Be2CdS2Se (No. 36) by SCAN → electron effective mass 0.51 m_e
Ba4TeO3 (No. 221) by mTASK → electron effective mass 0.49 m_e
HfSn3S3Se5 (No. 156) by LDA (VWN) → electron effective mass 0.43 m_e
PdTeO3 (No. 11) by LDA → electron effective mass 0.71 m_e
Sn3STe2 (No. 8) by r2SCAN (remark: doubtful) → electron effective mass 0.15 m_e
Ge3SSe2 (No. 15) by BEEF-vdW (remark: doubtful: the gap is so narrow that the bands may be inverted) → electron effective mass 0.12 m_e
K2ScBiTe4 (No. 10) by PBEsol (remark: doubtful) → electron effective mass 0.71 m_e
ScAuTe2 (No. 166) by SCAN → electron effective mass 0.25 m_e
BeZnCd2Se4 (P-42m) by r2SCAN → electron effective mass 0.14 m_e
InPO4 (No. 141) by N12 → electron effective mass 0.39 m_e
La3NOS2 (No. 12) by r2SCAN+D4 → electron effective mass 1.02 m_e
V2CdCl6 (C2/m) by SOGGA (remark: not the ground state) → electron effective mass 0.56 m_e